First-principles data

Pb2InGaTe5 (space group Cmc21)
functional: r2SCAN+rVV10
cell volume per atom: 35.5 Å3/atom

Ge3 Zr1 (space group Pm-3m, no. 221)
functional: r²SCAN
cell volume per atom: 18.1 Å3/atom